First-principles data

Formula  Space group  Case  Method  Remark  Work function Φ [eV]  experimental value
RuCoGa2  P4/mmm  (110) facet, d_slab = 8.2 Å  PBE  -  4.78  -
TiTaRu4Al2  R-3m  (11-20) surface, 8.6 Å film  PBEsol  -  4.68  -
Sn3H  -  2D sheet, chlorine replacing the outermost hydrogen  PBE  -  6.18  -
YMnAl  -  (100) film, about 10 Å thick (on the ordered crystal's own axes), with Pb for the outermost Al  r2SCAN  doubtful  3.77  -
TaN  -  (10-10) film, about 8 Å thick, with Ru for the outermost Ta  revPBE  -  4.33  -
beta-WSi2  -  (0001) facet, d_slab = 11.0 Å  PBE  -  4.33  WSi2 (I4/mmm): work function = 4.7 eV (300 K)
TiPdSi2  P21/m  (010) facet, d_slab = 7.1 Å  PBE  -  4.49  -
Nb3CN2  P-6m2  (11-20) facet, d_slab = 6.0 Å  PBE  -  4.01  -
hcp Ge  P63/mmc  (0001) surface, 10.0 Å film  LDA  -  4.54  Ge (Fd-3m): work function = 4.4 eV (clean surface)
orthorhombic Ni2Ge  -  (001) facet, d_slab = 7.3 Å  PBE  -  4.57  -
NiFe  -  slab cut parallel to the (101) plane, film thickness ~10 Å, {111}-oriented with respect to the parent cubic axes, Al in place of the outermost Fe  PBE  -  4.71  -
TiCu2  -  slab cut parallel to the (001) plane, film thickness ~9 Å, plane indexed on the ordered lattice, Si replacing the outermost Cu atoms  optB88-vdW  -  3.39  -
FeNiAs4  R-3m  (11-20) facet, d_slab = 8.2 Å  PBEsol  doubtful  4.78  -
CoFe  Cmme  (110) surface, 9.1 Å film  WC  -  4.09  -
L12 MgAg3  -  (111) facet, d_slab = 4.7 Å  LDA  doubtful  4.50  -
TaAs  I41md  (110) facet, d_slab = 7.3 Å  PBEsol  -  4.32  -
NaZnSb  -  slab cut parallel to the (100) plane, thickness ≈ 11 Å, K substituted for the outermost Na  PBEsol  -  2.85  -
rock-salt NbC  Fm-3m  (001) surface, 6.7 Å film  PBE  -  3.50  NbC (Fm-3m): work function = 3.8 eV
PtPdSi  C2/m  (010) facet, d_slab = 7.9 Å  PBEsol  -  5.07  -
NiPS3  C2/m  2D sheet, 1-layer-thick film  LDA  not the ground state; doubtful  5.19  -
WGeSi  I4mm  (100) facet, d_slab = 8.2 Å  RPBE  -  4.71  -
Pt3Au  Pm-3m  (111) facet, d_slab = 11.6 Å  PBEsol  -  5.90  -
HfNb3Ti2C6  C2/m  (100) surface, 13.3 Å film  LDA  -  4.16  -
Li2MgTl  Fm-3m  (110) facet, d_slab = 7.1 Å  optB86b-vdW  -  3.75  -